Calculated properties

crystal & symmetry & case & theory & formation energy [eV/atom] \\
\hline
Ag16ScIn7B8S32 & I-4 & - & hybrid DFT (HSE06) & -0.49 \\
Hf₈Ti₂₄N₃₂Se & R3m & spin-restricted & DFT (r2SCAN) & -1.76 \\
Ag₂Ga₂SeS₃ & C2 & - & DFT (r2SCAN) & -0.61 \\
Tb3GaS2 & I4/mmm & no spin & hybrid DFT (HSE06) & -1.66 \\
GdTiO₃ & Pnma & - & hybrid DFT (HSE06) & -3.37 \\
Sn₂₄Ge₇WTe₃₂ & R3m & - & r2SCAN+rVV10 & -0.17 \\
Rb₂ZnSnSe₄ & I-42m & - & DFT (r2SCAN) & -1.00 \\
TcCo2Ga8 & Cmmm & - & DFT (r2SCAN) & -0.15 \\
NdGaSb₂ & I-42d & - & r2SCAN+rVV10 & -0.78 \\
Mg₄Al₃Cr₄AsS₁₆ & P2/m & - & DFT (r2SCAN) & -1.20 \\
bastnäsite-type Y(CO₃)F & - & - & hybrid DFT (HSE06) & -2.80 \\
Sc₅Ru₃ & P6₃/mcm & - & DFT (r2SCAN) & -0.45 \\
Ga₂SnTe & I-42d & - & HSE06+D3 & -0.15 \\
CaMn₂F₆ & P-31m & - & r2SCAN+rVV10 & -3.32 \\
InTiS₂ & R-3m & - & DFT (r2SCAN) & -1.19 \\
MgCd₂Te₃ & Cc & - & r2SCAN+rVV10 & -0.69 \\